First-principles data

Formula	Symmetry	Functional	Result
CsTaWO6	Ima2	r2SCAN, of the electrons alone, at long wavelengths	birefringence 0.066; refractive index 2.132
MgBeS₂	P4₁2₁2	r2SCAN	formation energy -1.36 eV/atom
Ti₂TaO₂N₃	Cmcm	r2SCAN	density 6.16 g/cm³; energy above competing phases 3 meV/atom; cohesive energy 6.86 eV/atom
(111)-oriented Li₁₂MgZn₁₂In₄Ge₁₆ surface	I4̄3m	r2SCAN	surface energy 0.56 J/m2